Simulation summary

When gaseous SbEt (name: ethylantimony) is calculated with PBE0-D3(BJ)//ωB97X-D3(BJ) (remark: not checked against measurements), the VIE is 7.92 eV, the adiabatic ionisation energy is 7.84 eV, the E(neutral) − E(anion) with both at the neutral equilibrium geometry is 0.95 eV, the electron affinity (adiabatic) is 1.01 eV and the vertical detachment energy (VDE) of the anion is 1.00 eV. We ran B2GP-PLYP-D3(BJ)//ωB97X-D3(BJ) on gaseous Mn(EtCp)2 (name: bis(ethylcyclopentadienyl)manganese) (remark: a ground state's spin is unsure) and found that its VIE is 5.51 eV. We ran ωB97M-V//ωB97X-D3(BJ) on gaseous SiEtCl2 (name: dichloro(ethyl)silicon) (remark: not checked against measurements) and found that its VIE is 8.18 eV, its adiabatic ionisation energy is 7.03 eV, its E(neutral) − E(anion) with both at the neutral equilibrium geometry is 1.35 eV and its vertical detachment energy (VDE) of the anion is 2.95 eV. When gaseous GeBrI3 (name: bromotriiodogermane) is calculated with PBE0-D3(BJ)//ωB97X-D3(BJ), the VIE is 9.20 eV. We ran PBE0-D3(BJ)//ωB97X-D3(BJ) on gaseous SnF3Br (name: bromotrifluorotin) (remark: not checked against measurements) and found that its VIE is 12.21 eV, its adiabatic ionisation energy is 11.58 eV, its E(neutral) − E(anion) with both at the neutral equilibrium geometry is 1.52 eV, its electron affinity (adiabatic) is 2.61 eV and its vertical detachment energy (VDE) of the anion is 3.86 eV. When gaseous FeI2 (name: iron diiodide) is calculated with r²SCAN-D4//ωB97X-D3(BJ) (remark: not checked against measurements), the VIE is 8.64 eV and the electron affinity (adiabatic) is 2.35 eV. We ran r²SCAN-D4//ωB97X-D3(BJ) on gaseous WMe3 (name: trimethyltungsten) (remark: not checked against measurements) and found that its VIE is 7.10 eV, its E(neutral) − E(anion) with both at the neutral equilibrium geometry is 0.20 eV, its electron affinity (adiabatic) is 0.24 eV and its vertical detachment energy (VDE) of the anion is 0.23 eV. We ran PBE0-D3(BJ)//ωB97X-D3(BJ) on gaseous WCl5(OH) (name: pentachloro(hydroxo)tungsten) (remark: not checked against measurements) and found that its VIE is 10.73 eV, its adiabatic ionisation energy is 9.79 eV, its E(neutral) − E(anion) with both at the neutral equilibrium geometry is 3.58 eV, its electron affinity (adiabatic) is 3.82 eV and its vertical detachment energy (VDE) of the anion is 4.02 eV. We ran ωB97M-V//ωB97X-D3(BJ) on gaseous GeF2Cl2 (name: dichlorodifluorogermane) and found that its VIE is 12.72 eV. When gaseous In(NH2) (name: amidoindium) is calculated with B2GP-PLYP-D3(BJ)//ωB97X-D3(BJ) (remark: not checked against measurements), the VIE is 8.59 eV and the adiabatic ionisation energy is 7.86 eV. We ran PBE0-D3(BJ)//ωB97X-D3(BJ) on gaseous S(O)H2 (name: dihydridooxosulfur) and found that its VIE is 10.10 eV. We ran ωB97M-V//ωB97X-D3(BJ) on gaseous CFClI2 (name: chlorofluorodiiodomethane) and found that its VIE is 9.54 eV. When gaseous LuCl (name: lutetium monochloride) is calculated with r²SCAN-D4//ωB97X-D3(BJ) (remark: not checked against measurements), the VIE is 6.89 eV and the adiabatic ionisation energy is 6.81 eV. When gaseous TeOF3 (name: trifluorooxotellurium) is calculated with CCSD(T)//ωB97X-D3(BJ) (remark: not checked against measurements), the VIE is 12.63 eV, the E(neutral) − E(anion) with both at the neutral equilibrium geometry is 3.81 eV and the vertical detachment energy (VDE) of the anion is 5.59 eV. We ran B2GP-PLYP-D3(BJ)//ωB97X-D3(BJ) on gaseous SnH(OMe)3 (name: hydridotrimethoxotin) (remark: not checked against measurements) and found that its VIE is 10.16 eV, its adiabatic ionisation energy is 9.24 eV, its electron affinity (adiabatic) is 0.64 eV and its vertical detachment energy (VDE) of the anion is 2.25 eV. We ran CCSD(T)//ωB97X-D3(BJ) on gaseous Rh(NH2)2 (name: diamidorhodium) (remark: not checked against measurements) and found that its VIE is 7.88 eV and its E(neutral) − E(anion) with both at the neutral equilibrium geometry is 1.27 eV. We ran ωB97M-V//ωB97X-D3(BJ) on gaseous c-C4H7F (name: fluorocyclobutane) and found that its VIE is 11.12 eV and its adiabatic ionisation energy is 9.86 eV. We ran r²SCAN-D4//ωB97X-D3(BJ) on gaseous La(iPrCp)3 (name: tris(isopropylcyclopentadienyl)lanthanum) (remark: not checked against measurements) and found that its VIE is 6.74 eV, its adiabatic ionization energy (rearranged cation) is 6.66 eV, its adiabatic electron affinity (rearranged anion) is 0.52 eV and its vertical electron detachment energy of the rearranged anion is 0.53 eV. When gaseous SiMe3(nPr) (name: trimethyl(propyl)silane) is calculated with B2GP-PLYP-D3(BJ)//ωB97X-D3(BJ) (remark: not checked against measurements), the VIE is 9.79 eV and the adiabatic ionisation energy is 8.78 eV. When gaseous CrO2Cl (name: chlorodioxochromium) is calculated with CCSD(T)//ωB97X-D3(BJ) (remark: not checked against measurements; a large triples correction; spin-contaminated), the VIE is 10.30 eV and the adiabatic ionisation energy is 10.09 eV. When gaseous SiCl3(OAc) (name: (acetato)trichlorosilane) is calculated with ωB97M-V//ωB97X-D3(BJ) (remark: not checked against measurements), the VIE is 10.89 eV, the adiabatic ionisation energy is 10.19 eV, the electron affinity (adiabatic) is 0.52 eV and the vertical detachment energy (VDE) of the anion is 2.72 eV. When gaseous Al(tBu) (name: (tert-butyl)aluminium) is calculated with CCSD(T)//ωB97X-D3(BJ), the VIE is 7.34 eV and the adiabatic ionisation energy is 7.11 eV. We ran PBE0-D3(BJ)//ωB97X-D3(BJ) on gaseous In(allyl)2 (name: bis(allyl)indium) (remark: not checked against measurements) and found that its VIE is 6.54 eV, its adiabatic ionisation energy is 6.03 eV, its E(neutral) − E(anion) with both at the neutral equilibrium geometry is 1.35 eV, its electron affinity (adiabatic) is 1.79 eV and its vertical detachment energy (VDE) of the anion is 1.94 eV. We ran B2GP-PLYP-D3(BJ)//ωB97X-D3(BJ) on gaseous TaI5 (name: tantalum pentaiodide) (remark: not checked against measurements; includes a large, rough spin-orbit shift) and found that its VIE is 8.51 eV. When gaseous MoCp(OMe) (name: (cyclopentadienyl)(methoxo)molybdenum) is calculated with B2GP-PLYP-D3(BJ)//ωB97X-D3(BJ) (remark: not checked against measurements), the VIE is 6.14 eV and the adiabatic ionisation energy is 5.94 eV. When gaseous FeCpCl(CO)2 (name: dicarbonylchloro(cyclopentadienyl)iron) is calculated with ωB97M-V//ωB97X-D3(BJ) (remark: not checked against measurements), the VIE is 7.94 eV, the adiabatic ionisation energy is 7.61 eV, the E(neutral) − E(anion) with both at the neutral equilibrium geometry is 0.59 eV, the electron affinity (adiabatic) is 1.34 eV and the vertical detachment energy (VDE) of the anion is 2.04 eV. We ran PBE0-D3(BJ)//ωB97X-D3(BJ) on gaseous W(CF3)Cl5 (name: pentachloro(trifluoromethyl)tungsten) (remark: not checked against measurements) and found that its VIE is 10.23 eV, its adiabatic ionisation energy is 9.07 eV, its E(neutral) − E(anion) with both at the neutral equilibrium geometry is 3.69 eV, its electron affinity (adiabatic) is 4.16 eV and its vertical detachment energy (VDE) of the anion is 4.41 eV. We ran r²SCAN-D4//ωB97X-D3(BJ) on gaseous MnO3 (name: manganese trioxide) (remark: the double hybrid and the other functionals disagree) and found that its VIE is 11.84 eV. When gaseous SiEt(NMe2)3 (name: tris(dimethylamino)(ethyl)silane) is calculated with ωB97M-V//ωB97X-D3(BJ) (remark: not checked against measurements), the VIE is 7.64 eV and the adiabatic ionisation energy is 7.24 eV. We ran CCSD(T)//ωB97X-D3(BJ) on gaseous SnH2(NMe3) (name: dihydrido(trimethylamine)tin) (remark: not checked against measurements) and found that its VIE is 7.51 eV, its adiabatic ionisation energy is 7.03 eV, its adiabatic EA with the anion optimized to a complex of weakly interacting fragments is 0.27 eV and its VDE (fragmented anion, loosely held together) is 1.32 eV. When gaseous HfF4(OMe2) (name: (dimethyl ether)tetrafluorohafnium) is calculated with ωB97M-V//ωB97X-D3(BJ) (remark: not checked against measurements), the VIE is 11.75 eV and the adiabatic ionization energy (cation is a weakly bound complex of fragments) is 10.40 eV. When gaseous InMePh (name: methyl(phenyl)indium) is calculated with B2GP-PLYP-D3(BJ)//ωB97X-D3(BJ) (remark: not checked against measurements), the VIE is 6.78 eV, the adiabatic ionisation energy is 5.72 eV, the E(neutral) − E(anion) with both at the neutral equilibrium geometry is 1.07 eV, the electron affinity (adiabatic) is 1.54 eV and the vertical detachment energy (VDE) of the anion is 1.84 eV.